MoHfSi2C4 [P3m1], Fe dopant on a Mo site (FeMo), 1 in every 4 substituted by GGA-PBEsol (remark: doubtful: the average over energy may be far from the value at the Fermi level itself, and can even change the other way) -> DOS near EF (about ±0.4 eV) 0.287 states/eV per atom